First-principles data

HSE06-D3(BJ) predicts that the band of the bend of NH bonded to three Al (the 2nd highest in wavenumber of 4 such; one mode per cell) at the reacting site after the step N-H* + HfCl4 → N-HfCl3* + HCl on AlN(10-10) surface with each top-layer Al capped by one NH2 and each top-layer N by one H (in-plane cell area of 0.9 nm²) (remark: not checked against measurements; this method's intensities are noisy here, and weak ones by twofold or more; the product may have lower forms) has an infrared band strength per cell for out-of-plane polarisation of 8.3 km/mol. PBEsol predicts that the band of the O-H stretch of OH bonded to two Zr (one mode per cell) at the reacting site after the step O-H* + MoO2Cl2 → O-MoO2Cl* + HCl on hydroxylated (001) face of monoclinic-phase ZrO2 with bridge-bonded OH at an areal density of 7.5 nm⁻² (in-plane cell area of 1.1 nm²) (remark: not checked against measurements; the product may have lower forms) has an infrared band strength per cell for out-of-plane polarisation of 32 km/mol. rev-vdW-DF2 predicts that the band of the O-H stretch of weakly hydrogen-bonded OH bonded to Si (the lower in wavenumber of 2 such; 2 modes per cell) at the reacting site before the step O-HfCl3* + Me2NNH2 → O-HfCl2(NHNMe2)* + HCl (earlier: HfCl4 binds at O-H and loses Cl as HCl) on OH-terminated α-cristobalite SiO2(101) with 4.9 single Si-OH groups per nm² (in-plane cell area of 1.6 nm²) (remark: not checked against measurements) has an infrared band strength per cell for out-of-plane polarisation of 39 km/mol. rev-vdW-DF2 gives the band of the torsion of OH bonded to Hf (mixed with the Hf-O stretch of OH bonded to Hf; 3 modes per cell) on hydroxylated m-HfO2(-111) with 2.3 terminal and 2.3 bridging OH groups per nm² (in-plane cell area of 1.3 nm²) (remark: not checked against measurements) an infrared band strength per cell for out-of-plane polarisation of 100 km/mol. PBEsol gives the band of the antisymmetric C-H stretch of CH3 bonded to N (2 modes per cell) at the reacting site before the step SiMe3* → SiMe2* + Me* (earlier: SiMe3(NMe2) dissociates at its bond to NMe2) on bare Ir(111) (1.0 nm² cell) (remark: not checked against measurements) an infrared band strength per cell for out-of-plane polarisation of 0.4 km/mol. rev-vdW-DF2 predicts that the band of the umbrella of GeH3 bonded to Ge (one mode per cell) at the reacting site after the step GeH4(g) → GeH3* + H* (at two bonded surface atoms (bare Ge and bare Ge)) on Si(110) surface with all other sites capped by H (in-plane cell area of 1.3 nm²) (remark: not checked against measurements; the product may have lower forms) has an infrared band strength per cell for out-of-plane polarisation of 90 km/mol. r2SCAN+rVV10 predicts that the band of the umbrella of CH3 bonded to three Ru (one mode per cell) at the reacting site after the step SiMe3* → SiMe2* + Me* (earlier: SiMe3(NMe2) dissociates at its bond to NMe2) on bare Ru(0001) (1.0 nm² cell) (remark: not checked against measurements; the product may have lower forms) has an infrared band strength per cell for out-of-plane polarisation of 8.5 km/mol. r2SCAN+rVV10 gives the band of the antisymmetric Si-C stretch of CH3 bonded to Si (mixed with the rock of CH3 bonded to Si; 2 modes per cell) at the reacting site after the step O-H* + SiMe3(NMe2) → O-SiMe3* + HNMe2 on TiN(111) capped by a complete O layer occupying the sites the next N layer would take, one O in three bearing H (in-plane cell area of 0.9 nm²) (remark: not checked against measurements; an idealized termination; the product may have lower forms) an infrared band strength per cell for out-of-plane polarisation of 0.0 km/mol. PBEsol gives the band of the symmetric N-H stretch of weakly hydrogen-bonded NH2 bonded to Si (one mode per cell) at the reacting site after the step N-H* + Hf(NMe2)4 → N-Hf(NMe2)3* + HNMe2 on β-Si3N4(10-10) with 4.5 NH2/nm² and 4.5 NH/nm² (in-plane cell area of 1.3 nm²) (remark: not checked against measurements; the product may have lower forms; rough, from few k-points) an IR intensity per cell summed over both in-plane directions of 160 km/mol. r2SCAN+rVV10 gives the band of the bend of OH bonded to Ga and In (mixed with the bend of OH bonded to two Zn; the 3rd highest in wavenumber of 4 such; one mode per cell) at the reacting site before the step O-H* + WF6 → O-WF5* + HF on a-InGaZnO4 terminated by OH at an areal density of 6.9 nm⁻² (in-plane cell area of 1.2 nm²) (remark: not checked against measurements; one small patch, and a learned potential made the glass) an infrared band strength per cell for out-of-plane polarisation of 2.0 km/mol. r2SCAN+rVV10 predicts that the band of the antisymmetric deformation of CH3 bonded to C (2 modes per cell) at the reacting site after the step EtSH → SEt* + H* (EtSH dissociates at a bond to H) on pristine Co(0001) (in-plane cell area of 0.8 nm²) (remark: not checked against measurements; the product may have lower forms) has an infrared band strength per cell for out-of-plane polarisation of 3.3 km/mol. r2SCAN+rVV10 predicts that the band of the rock of CH3 bonded to C (mixed with the N-C stretch of CH2 bonded to C and N; C-C stretch of CH3 bonded to C; the 2nd highest in wavenumber of 3 such; one mode per cell) at the reacting site after the step Hf(NEtMe)4 → Hf(NEtMe)3* + NEtMe* on Ge(100)-p(2×2) (clean, buckled dimers) (in-plane cell area of 1.3 nm²) (remark: not checked against measurements; the product may have lower forms) has an infrared band strength per cell for out-of-plane polarisation of 22 km/mol. PBEsol gives the band of the antisymmetric Al-C stretch of CH3 bonded to Al (the lower in wavenumber of 2 such; 2 modes per cell) at the reacting site after the step O-SiMe3* + Al2Me6 → O-Al2Me5* + SiMe4 (earlier: SiMe3(NMe2) binds at O-H and loses NMe2 as HNMe2) on hydroxylated α-Al2O3(0001) with a bridging OH density of 15.3 nm⁻² (in-plane cell area of 1.4 nm²) (remark: not checked against measurements; the product may have lower forms; less sure, as it couples to atoms that were held) an infrared band strength per cell for out-of-plane polarisation of 26 km/mol. PBEsol predicts that the band of the symmetric Mo-C stretch of C bonded to Mo and O (one mode per cell) at the reacting site after the step Mo(CO)6 → Mo(CO)5* + CO* on pristine Al(111) (in-plane cell area of 1.1 nm²) (remark: not checked against measurements; the product may have lower forms) has an infrared band strength per cell for out-of-plane polarisation of 1.1 km/mol. rev-vdW-DF2 predicts that the band of the scissor of SH2 bonded to Zn (3 modes per cell) at the reacting site before the step S-H* + HfCl4 → S-HfCl3* + HCl on H2S/zb-ZnS(110) (one molecule per top-layer Zn, 1/3 dissociated into SH and H) (in-plane cell area of 1.2 nm²) (remark: not checked against measurements) has an infrared band strength per cell for out-of-plane polarisation of 2.5 km/mol. PBEsol gives the band of the antisymmetric C-H stretch of CH3 bonded to C (6 modes per cell) at the reacting site after the step Si-H* + Hf(NEtMe)4 → Si-Hf(NEtMe)3* + HNEtMe on Si0.5Ge0.5(100)-(2×1), with one H on each dimer atom (1.2 nm² cell) (remark: not checked against measurements; one random arrangement of the alloy; the product may have lower forms) an infrared band strength per cell for out-of-plane polarisation of 24 km/mol.